DFT results

| compound | symmetry | case | functional | C K-edge E_0 (first inflection, FCH) [eV] | full-core-hole first-peak position in C 1s XAS [eV] | absorption cross-section at the first C K-edge peak with a full core hole [Mb] | energy of the strongest C K-edge peak (full core hole) [eV] |
|---|---|---|---|---|---|---|---|
| K2PtC2 | #164 | element: C, hole: whole | r2SCAN, with a whole hole | 283.5 | 284.4 | 2.417 | 286.9 |